1. gaseous Ni(Me-amd)2, Me-amd: N,N'-dimethylacetamidinato: PBE0-D3(BJ) Ni-N bond distance, center to ligand 1.902 angstrom, intrinsic atomic orbital (IAO) charge of the central Ni atom 0.88 e, atoms-in-molecules (AIM) charge of the central Ni atom 0.95 e
2. gaseous Ni(NH3)⁻, doublet, in loosely held pieces, anion of: amminenickel: ωB97X-D3(BJ) nickel–nitrogen distance 3.594 angstrom
3. gaseous Ni(iPr-amd), name: (N,N'-diisopropylacetamidinato)nickel: ωB97X-D3(BJ) center-to-ligand Ni-N separation 1.984 angstrom, N-Ni-N bond angle 68 °